We ran r2SCAN+rVV10 on the reaction AlH* + 2 F* → Al vacancy + AlHF2(g) at a top Al atom (originally bonded to 3 O and 3 F) on α-Al2O3(0001) slab with a fluorinated surface holding 15.3 F per nm² (1.37 nm² cell) (remark: not checked against measurements) and found that its etch product desorption energy is 4.27 eV. We ran RPBE//r2SCAN+rVV10 on the reaction Hf(dmae)* + 3 Cl* → Hf vacancy + HfCl3(dmae)(g) (dmae = 2-dimethylaminoethoxide) at a top Hf atom (originally bonded to 4 O and 3 Cl) on m-HfO2(-111) chlorinated to 9.2 Cl per nm² (1.31 nm² cell) (remark: not checked against measurements; includes the strain of a crowded layer; may include a rearrangement of the surface) and found that its etch product desorption energy is -0.15 eV. We ran HSE06-D3(BJ)//r2SCAN+rVV10 on the reaction Al(HCOO)* + 2 F* → Al vacancy + AlF2(HCOO)(g) at a top Al atom (originally bonded to 5 F) on fivefold-coordinated site on the α-AlF3 (01-12) surface (1.92 nm² cell) (remark: not checked against measurements) and found that its etch product desorption energy is 5.94 eV.